{"formula": "tetragonal B4GaP4Sb", "sg": "I-4", "case": "neutral hydrogen interstitial defect, vs. pure elements, 30 atoms/cell", "xc": "SevenNet-l3i5 (machine-learned potential)", "formation energy [eV]": 0.73}
{"formula": "orthorhombic Al4NP3", "sg": "Amm2", "case": "neutral missing nitrogen atom, vs. pure elements, 32 atoms/cell", "xc": "DFT-PBEsol", "formation energy [eV]": 3.22}
{"formula": "monoclinic Cd5S4Se2Zn", "sg": "Cm", "case": "neutral missing cadmium atom (site 2 of 5), vs. pure elements, 24 atoms/cell", "xc": "DFT-r2SCAN", "formation energy [eV]": 4.00}
{"formula": "rhombohedral As5La8S3", "sg": "R-3m", "case": "neutral lanthanum interstitial, vs. pure elements, 32 atoms/cell", "xc": "DFT-HSE06", "remark": "doubtful: it includes the strain energy of another functional's geometry", "formation energy [eV]": 4.23}
{"formula": "trigonal SSb3Zr5", "sg": "P-31m", "case": "neutral missing antimony atom, vs. pure elements, 54 atoms/cell", "xc": "DFT-HSE06", "remark": "doubtful: it includes the strain energy of another functional's geometry", "formation energy [eV]": 3.44}
{"formula": "cubic AlGa6InN8", "sg": "F-43m", "case": "neutral missing nitrogen atom (next to 3 Ga and 1 In), vs. pure elements, 32 atoms/cell", "xc": "MACE-MPA-0 (machine-learned potential)", "formation energy [eV]": 2.17}
{"formula": "MgCd2SSe2", "sg": "Immm", "case": "neutral Mg vacancy, 30-atom cell, from the pure elements", "xc": "SevenNet-l3i5 (machine-learned potential)", "formation energy [eV]": 3.31}
{"formula": "trigonal Mg2SSe5Zn4", "sg": "P3m1", "case": "neutral zinc on the magnesium site (site 1 of 2), vs. pure elements, 48 atoms/cell", "xc": "MACE-MPA-0 (machine-learned potential)", "formation energy [eV]": 1.05}
{"formula": "cubic Cu3O4Sr", "sg": "Pm-3n", "case": "neutral missing oxygen atom, vs. pure elements, 32 atoms/cell", "xc": "TM", "remark": "doubtful: it includes the strain energy of another functional's geometry", "formation energy [eV]": 2.22}
{"formula": "rhombohedral Ba2BiO6Ta", "case": "neutral missing bismuth atom, vs. pure elements, 40 atoms/cell", "xc": "WC", "remark": "doubtful: it includes the strain energy of another functional's geometry", "formation energy [eV]": 4.75}
{"formula": "triclinic Ba9In4", "sg": "P-1", "case": "neutral missing indium atom, In-rich case, periodic cell with 26 atoms", "xc": "DFT-r2SCAN", "formation energy [eV]": 1.38}
{"formula": "trigonal Fe8Hf2TaZr", "sg": "P3m1", "case": "neutral iron on the hafnium site (next to 12 Fe, 3 Hf and 1 Zr), vs. pure elements, 36 atoms/cell", "xc": "DFT-r2SCAN", "formation energy [eV]": 0.82}
{"formula": "MoNi3", "sg": "P63/mmc", "case": "neutral Mo vacancy, 24-atom cell, Ni-rich", "xc": "MS-PBEl", "remark": "doubtful: it includes the strain energy of another functional's geometry", "formation energy [eV]": 1.18}
{"formula": "BaPt4In", "sg": "F-43m", "case": "neutral He interstitial, 24-atom cell, from the pure elements", "xc": "DFT-r2SCAN", "remark": "doubtful", "formation energy [eV]": 2.31}
{"formula": "orthorhombic Ga2InP3", "sg": "Pmn21", "case": "neutral gallium on the phosphorus site (next to 4 Ga), vs. pure elements, 24 atoms/cell", "xc": "PBEsol+D3(BJ)", "remark": "doubtful: it includes the strain energy of another functional's geometry", "formation energy [eV]": 2.26}
{"formula": "Mg3Pd4Al", "sg": "I4/mmm", "case": "neutral Pd-on-Mg antisite (14-fold site), 32-atom cell, from the pure elements", "xc": "PET-MAD-S 1.6 (machine-learned potential)", "formation energy [eV]": 0.70}
{"formula": "tetragonal hafnium germanate", "sg": "P4/nbm", "case": "neutral missing oxygen atom, vs. pure elements, 48 atoms/cell", "xc": "DFT-r2SCAN", "formation energy [eV]": 4.51}
{"formula": "orthorhombic Co3Cu4Ni", "sg": "Amm2", "case": "neutral missing copper atom (next to 4 Co, 6 Cu and 2 Ni), vs. pure elements, 32 atoms/cell", "xc": "PET-OMat-S (machine-learned potential)", "formation energy [eV]": 1.31}
{"formula": "BrRhTe", "case": "neutral missing rhodium atom in a sheet, vs. pure elements, 36 atoms/cell", "xc": "SevenNet-0 (machine-learned potential)", "remark": "doubtful", "formation energy [eV]": 0.97}
{"formula": "tetragonal Nb2VW", "sg": "P4/mmm", "case": "neutral vanadium on the niobium site, vs. pure elements, 32 atoms/cell", "xc": "DFT-r2SCAN", "remark": "not the ground state; doubtful", "formation energy [eV]": 0.15}
{"formula": "trigonal Mg4O8SiSn", "sg": "P3m1", "case": "neutral missing oxygen atom (site 4 of 4), vs. pure elements, 42 atoms/cell", "xc": "DFT (LDA)", "remark": "doubtful: it includes the strain energy of another functional's geometry", "formation energy [eV]": 3.64}
{"formula": "trigonal Al4Ga4SSe7", "sg": "P3m1", "case": "neutral selenium on the gallium site (site 1 of 4), vs. pure elements, 48 atoms/cell", "xc": "HSE06+D3(BJ)", "remark": "doubtful: it includes the strain energy of another functional's geometry", "formation energy [eV]": 2.72}
{"formula": "trigonal BaFeO6Te", "sg": "P312", "case": "neutral tellurium interstitial, vs. pure elements, 27 atoms/cell", "xc": "SCAN+rVV10", "remark": "doubtful: it includes the strain energy of another functional's geometry", "formation energy [eV]": 3.20}
{"formula": "monoclinic Ge4Se3SnTe2", "sg": "Cm", "case": "neutral tin on the tellurium site (3-fold site), vs. pure elements, 30 atoms/cell", "xc": "PET-MAD-S 1.6 (machine-learned potential)", "remark": "doubtful: it relaxed to a cell whose proportions differ from the given one's by over 8%", "formation energy [eV]": 1.30}